r2SCAN run on Ba2ZnAl7 (P-4m2), substitutional Sr impurity at the Ba site, 1-in-8 replacement finished: near-Fermi-level density of states (DOS, window half-width ≈ 0.4 eV) = 0.277 states/eV per atom
HSE06 run on Mg2Si (Fm-3m), substitutional Se impurity at the Si site, 1-in-16 replacement (remark: doubtful) finished: net spin magnetisation per cell = 0.500 μ_B, highest spin magnetic moment among all atomic sites = 0.004 μ_B
r2SCAN run on Ag2SbF8 (C2/m), (010) slab, 7.7-Å-thick slab finished: average nearest-neighbor distance = 2.006 Å, separation of the film's two opposite outermost atomic planes = 6.510 Å, minimum distance between any two atoms = 1.871 Å
r2SCAN run on V15Pt (Pm-3m), neutral antisite Pt on the vanadium sublattice (site 1 of 4), 32-atom simulation cell finished: mean outward relaxation of the nearest neighbours around the defect = 0.052 Å, greatest distance moved by any host atom = 0.052 Å
LDA run on VS (P-6m2), substitutional Ti impurity at the vanadium site, 1-in-18 replacement finished: near-Fermi-level density of states (DOS, window half-width ≈ 0.4 eV) = 0.719 states/eV per atom
r²SCAN+D3(BJ)-ATM run on Ag9Cu (Pmmm), (110) slab, 4.6-Å-thick slab (remark: doubtful: it includes the strain energy of another functional's geometry) finished: specific surface energy = 1.14 J/m2
HSE06+D3(BJ) run on NbSn2S5Se (P1) finished: near-Fermi-level density of states (DOS, window half-width ≈ 0.4 eV) = 0.170 states/eV per atom
MGGAC run on Sc2GeO5 (I41/amd) finished: hole effective mass m_h* harmonically averaged over directions = 0.812 m_0
PBEsol run on TiIr2Al8 (Immm), substitutional Ru impurity at the Ir site, 1-in-6 replacement finished: near-Fermi-level density of states (DOS, window half-width ≈ 0.4 eV) = 0.382 states/eV per atom
CAM-B3LYP run on Mg4Zn4S7Se (Pm), neutral vacant Zn site (site 3 of 4), 32-atom simulation cell finished: calculated gap between the highest occupied and lowest unoccupied levels = 3.176 eV, net spin magnetisation per cell = 2 μ_B, highest spin magnetic moment among all atomic sites = 0.463 μ_B
PBEsol run on Zr4NbPd3 (P4/mmm), (110) slab, 12.0-Å-thick slab finished: workfunction = 3.92 eV
PBEsol run on Pb4CdSTe4 (R-3m), (11-20) slab, 4.4-Å-thick slab finished: specific surface energy = 0.22 J/m2
vdW-DF2 run on TiMo5Al2 (P-4m2), substitutional Ge impurity at the Al site, 1-in-8 replacement (remark: doubtful: it includes the strain energy of another functional's geometry) finished: substitution energy = 0.66 eV
sX-LDA run on ZnSn2Bi (R3m), (11-20) slab, 8.7-Å-thick slab (remark: doubtful) finished: near-Fermi-level density of states (DOS, window half-width ≈ 0.2 eV) = 0.436 states/eV per atom
PET-OMat-S (machine-learned potential) run on YPt2Ge (P63/mmc), (11-20) slab, 10.8-Å-thick slab finished: specific surface energy = 1.17 J/m2
HSE06 run on Ta3W2Mo3 (Immm) finished: near-Fermi-level density of states (DOS, window half-width ≈ 0.2 eV) = 0.399 states/eV per atom